* amorphous SiO2 with 4.1 OH per nm², reaction O-H* + Ru(tmm)(CO)3 → O-Ru(CO)3(tmm·H)* (Ru(tmm)(CO)3 = tricarbonyl(trimethylenemethane)ruthenium) at a full inhibitor layer of butanoic acid (bound by nPrCOOH + OH* → C4H7O2* + H2O; 3.4 per nm²), 1.45 nm² cell: HSE06-D3(BJ)//r2SCAN+rVV10 (remark: not checked against measurements; an unconfirmed saddle; one patch of a glass that a learned potential made; the slab has a lower form) energy of the transition state with respect to the separated reactants 1.37 eV, activation energy from the adsorbed state 2.06 eV, ΔE_TS, inhibited minus uninhibited surface, each at its best site 1.26 eV
* amorphous WO3 with 4.1 × 10¹⁴ OH/cm² (model of W native oxide), reaction Ru(tmm)(CO)3 → Ru(tmm)(CO)2* + CO (Ru(tmm)(CO)3 = tricarbonyl(trimethylenemethane)ruthenium) at a full inhibitor layer of trimethoxy(propyl)silane (bound by Si(nPr)(OMe)3 + H* → SiC5H13O2* + CH4O; 2.0 per nm²), less one molecule per cell,, 1.46 nm² supercell: HSE06-D3(BJ)//r2SCAN+rVV10 (remark: not checked against measurements; from a constrained structure, not a true saddle; one patch of a glass that a learned potential made) energy of the transition state with respect to the separated reactants 1.36 eV, activation energy from the adsorbed state 2.24 eV, ΔE_TS, inhibited minus uninhibited surface, each at its best site 0.31 eV
* amorphous HfO2 with 6.7 OH per nm², reaction HfCl4 → HfCl3* + Cl* at a full inhibitor layer of butylphosphonic acid (bound by BuPO3H2 + OH* → PC4H10O3* + H2O; 3.3 per nm²), 1.19 nm² cell: optB88-vdW//r2SCAN+rVV10 (remark: not checked against measurements; a lower path may exist; one patch of a glass that a learned potential made; the top may be a constrained point on the way into the layer) energy of the transition state with respect to the separated reactants -0.43 eV, ΔE_TS, inhibited minus uninhibited surface, each at its best site 1.57 eV
* β-Si3N4(0001) with 6.0 OH and 6.0 NH per nm², reaction O-H* + Ru(acac)3 → O-Ru(acac)2* + Hacac (Ru(acac)3 = tris(acetylacetonato)ruthenium), 1.50 nm² cell: HSE06-D3(BJ)//r2SCAN+rVV10 (remark: r2SCAN+rVV10 missed its lab check on barriers; the saddle covers only part of the step; the slab has a lower form) energy of the transition state with respect to the separated reactants 0.09 eV
* Hf2Si2O5N2 in the amorphous state, reaction Si-N + H2O → Si-OH + H-N of one molecule with one Si-N bond, at one 1.78 Å bond picked for a low transition state and for a low product, with the attacked Si bonded to 3 O and 1 N, and the leaving N to 3 Si at angles of 116° and 120° to the bond: r2SCAN+rVV10 (remark: barely checked against measurements; a learned potential made the glass; probably about 0.2 eV too low, to judge by coupled cluster on molecules; the search is unsure in glasses with a metal) energy of the transition state with respect to the separated reactants (free molecule and glass) -0.28 eV, transition-state energy above the molecule's lowest state beside the bond 0.17 eV
* bare W(110), reaction [CH3O3S]* + Hf(NMe2)4 → NMe2* + [CH3O3S]Hf(NMe2)3* (Hf(NMe2)4 = tetrakis(dimethylamido)hafnium) at a full inhibitor layer of methanesulfonic acid (bound by MeSO3H → CH3SO3* + ½ H2; 6.1 per nm²), 1.48 nm² cell: optB88-vdW//r2SCAN+rVV10 (remark: not checked against measurements; an inhibitor lifts off the surface, over an unknown barrier; from a constrained structure, not a true saddle; includes a rearrangement of the surface) energy of the transition state with respect to the separated reactants 5.98 eV, activation energy from the adsorbed state 6.94 eV
* clean Pt(111), reaction MoO2Cl2 → MoO2Cl* + Cl* at a full inhibitor layer of aniline (bound by aniline → aniline*; 1.8 per nm²), 1.67 nm² supercell: optB88-vdW//r2SCAN+rVV10 (remark: not checked against measurements; an unconfirmed saddle) energy of the transition state with respect to the separated reactants -1.36 eV, ΔE_TS, inhibited minus uninhibited surface, each at its best site -0.25 eV
* bare Ru(0001), reaction HfCp(NMe2)3 → Hf(C5H5)(NMe2)2* + NMe2* (HfCp(NMe2)3 = (cyclopentadienyl)tris(dimethylamido)hafnium) at a full inhibitor layer of acetylacetone (enol) (bound by Hacac → C5H7O2* + ½ H2; 2.5 per nm²), 1.57 nm² cell: rev-vdW-DF2//r2SCAN+rVV10 (remark: not checked against measurements; an unconfirmed saddle; the inhibitors move aside, over an unknown barrier) energy of the transition state with respect to the separated reactants 1.98 eV, activation energy from the adsorbed state 2.84 eV, ΔE_TS, inhibited minus uninhibited surface, each at its best site 3.75 eV
* low-k organosilicate glass (SiCOH) with a 2:3 CH3:Si ratio (Si27C18O45H54 supercell), reaction Si-O + NH3 → Si-NH2 + H-O of one molecule with one Si-O bond, 3-bond average, typical sites: r2SCAN on r2SCAN+rVV10 geometries (remark: barely checked against measurements; the glass is a bond-switching model; probably about 0.2 eV too low, to judge by coupled cluster on molecules) energy of the transition state with respect to the separated reactants (free molecule and glass) 1.88 eV, transition-state energy above the molecule's lowest state beside the bond 1.94 eV
* amorphous Al2O3 with 7.2 OH per nm², reaction O-H* + Hf(NO3)4 → O-Hf(NO3)3* + HNO3, 1.11 nm² cell: optB88-vdW//r2SCAN+rVV10 (remark: r2SCAN+rVV10 missed its lab check on barriers; one patch of a glass that a learned potential made; other bonds change too; the slab has a lower form) energy of the transition state with respect to the separated reactants -1.36 eV
* hydrogenated a-SiCN containing 39 atom % H (Si36N22C28H54 supercell), reaction Si-CH3 + NH3 → Si-NH2 + CH4 of one molecule with one Si-CH3 bond, search over bonds of this kind, lowest result: r2SCAN on r2SCAN+rVV10 geometries (remark: barely checked against measurements; the glass is a bond-switching model; probably about 0.2 eV too low, to judge by coupled cluster on molecules) energy of the transition state with respect to the separated reactants (free molecule and glass) 1.77 eV
* clean Mo(110), reaction HfCl4 → HfCl3* + Cl* at a full inhibitor layer of aniline (bound by aniline → C6H6N* + ½ H2; 2.6 per nm²), less one molecule per cell,, 1.54 nm² supercell: optB88-vdW//r2SCAN+rVV10 (remark: not checked against measurements) energy of the transition state with respect to the separated reactants -2.31 eV, activation energy from the adsorbed state 0.26 eV, ΔE_TS, inhibited minus uninhibited surface, each at its best site 0.45 eV, reaction energy from the separated reactants to the adsorbed products -2.46 eV
* disordered RuO2/Ru(0001) with 3.8 OH nm⁻², a stand-in for ruthenium's native oxide, reaction MoF6 → MoF5* + F*, 1.57 nm² supercell: r2SCAN+rVV10 (remark: this method missed its lab check on barriers; a lower path may exist; a structure isn't fully relaxed; one patch of a glass that a learned potential made; the saddle may be that of another motion) energy of the transition state with respect to the separated reactants -0.85 eV
* Si2N2O in the amorphous state, reaction Si-N + NH3 → Si-NH2 + H-N of one molecule with one Si-N bond, single typical site: bond length 1.72 Å, Si under attack with 4 N neighbors, departing N with 3 Si neighbors and angles to the bond of 118° and 128°: r2SCAN on r2SCAN+rVV10 geometries (remark: barely checked against measurements; a learned potential made the glass; probably about 0.2 eV too low, to judge by coupled cluster on molecules; the attacked bond doesn't fully break) energy of the transition state with respect to the separated reactants (free molecule and glass) 3.02 eV, transition-state energy above the molecule's lowest state beside the bond 1.98 eV
* clean Cu(111), reaction Hf(NO3)4 → HfN4O12* (with its ring open) at a full inhibitor layer of acetic acid (bound by AcOH → C2H3O2* + ½ H2; 6.7 per nm²), 1.48 nm² supercell: optB88-vdW//r2SCAN+rVV10 (remark: not checked against measurements; an unconfirmed saddle; the inhibitors move aside, over an unknown barrier) energy of the transition state with respect to the separated reactants 0.25 eV, activation energy from the adsorbed state 1.04 eV
* amorphous TiO2 with 4.1 OH per nm², reaction O-[C3H9Si]* + MoCl5 → O-MoCl4* + [C3H9Si]Cl at a full inhibitor layer of (dimethylamino)trimethylsilane (bound by SiMe3(NMe2) + H* → SiC3H9* + C2H7N; 3.4 per nm²), less one molecule per cell,, 1.46 nm² cell: HSE06-D3(BJ)//r2SCAN+rVV10 (remark: not checked against measurements; from a constrained structure, not a true saddle; one patch of a glass that a learned potential made; the true top may be higher) energy of the transition state with respect to the separated reactants -0.98 eV, activation energy from the adsorbed state 0.08 eV
* surface-fluorinated β-Ga2O3(010), 11.6 F nm⁻², ligand transfer F* + Al(CH3)3 → CH3* + AlF(CH3)2, which hands CH3 to a top Ga atom (originally bonded to 3 F and 2 O), 1.37 nm² surface cell: ωB97M-V//r2SCAN+rVV10 (remark: r2SCAN+rVV10 missed its lab check on barriers; the saddle may be that of another motion; the surface is metastable, as it has a lower form) E_TS − E_separated reactants -2.14 eV, backward barrier from the adsorbed product state 0.71 eV, overall activation energy with desorption included, taken as the largest climb from any state to a later one 1.73 eV
* MgSiO3 in the amorphous state, reaction Mg-O + HF → Mg-F + H-O of one molecule with one Mg-O bond, at one 2.02 Å bond picked for a low product, with the attacked Mg bonded to 5 O, and the leaving O to 1 Si and 2 Mg at angles of 91° and 137° to the bond: r2SCAN on r2SCAN+rVV10 geometries (remark: barely checked against measurements; a learned potential made the glass; other bonds change too; probably about 0.2 eV too low, to judge by coupled cluster on molecules; the search is unsure in glasses with a metal; a higher saddle may lie on the way; counted from a lower form of the glass) energy of the transition state with respect to the separated reactants (free molecule and glass) 0.06 eV
* hydroxylated monoclinic ZrO2 (-111) surface with a bridging OH density of 4.5 nm⁻², reaction O-H* + Mo(C6H6)2 → O-Mo(C6H6)(C6H6·H)*, 1.33 nm² supercell: r2SCAN+rVV10 (remark: this method missed its lab check on barriers; a lower path may exist; a structure isn't fully relaxed; from a constrained structure, not a true saddle) energy of the transition state with respect to the separated reactants 1.96 eV
* BPSG with an atomic ratio B:P:Si = 3:2:14 (modeled as Si28B6P4O75), reaction Si-O + H2 → Si-H + H-O of one molecule with one Si-O bond, for one 1.61 Å Si–O bond chosen for its low-energy transition state, attacked Si coordinated by 4 O, leaving O by 2 Si, Si–O–Si angle 149°: r2SCAN on r2SCAN+rVV10 geometries (remark: barely checked against measurements; the glass is a bond-switching model; other bonds change too; probably about 0.2 eV too low, to judge by coupled cluster on molecules) energy of the transition state with respect to the separated reactants (free molecule and glass) 1.83 eV, transition-state energy above the molecule's lowest state beside the bond 1.61 eV
* hydrogenated amorphous silicon nitride (SiN:H) with 20% H (modelled as Si44N62H26), reaction Si-H + H2 → Si-H + H2 of one molecule with one Si-H bond, at one 1.48 Å bond picked for a low transition state, with the attacked Si bonded to 1 H and 3 N, and the leaving H to 1 Si: PBE0-D3(BJ) on r2SCAN+rVV10 geometries (remark: barely checked against measurements; the glass is a bond-switching model; other bonds change too; probably about 0.2 eV too low, to judge by coupled cluster on molecules) energy of the transition state with respect to the separated reactants (free molecule and glass) 1.60 eV, transition-state energy above the molecule's lowest state beside the bond 1.80 eV
* TiN(100) (clean surface), reaction Mo(MeCp)(CO)2(NO) → O* + C8H7MoNO2* (Mo(MeCp)(CO)2(NO) = dicarbonyl(methylcyclopentadienyl)(nitrosyl)molybdenum) at a full inhibitor layer of acetylacetone (enol) (bound by Hacac → C5H7O2* + ½ H2; 3.4 per nm²), 1.78 nm² supercell: optB88-vdW//r2SCAN+rVV10 (remark: not checked against measurements) energy of the transition state with respect to the separated reactants 1.19 eV, ΔE_TS, inhibited minus uninhibited surface, each at its best site 3.30 eV
* clean Co(0001), reaction Hf(NMe2)4 → Hf(NMe2)3* + NMe2* (Hf(NMe2)4 = tetrakis(dimethylamido)hafnium) at a full inhibitor layer of acetic acid (bound by AcOH → C2H3O2* + ½ H2; 6.8 per nm²), 1.47 nm² supercell: rev-vdW-DF2//r2SCAN+rVV10 (remark: not checked against measurements; a structure isn't fully relaxed; from a constrained structure, not a true saddle; the inhibitors move aside, over an unknown barrier) energy of the transition state with respect to the separated reactants 3.04 eV, activation energy from the adsorbed state 3.60 eV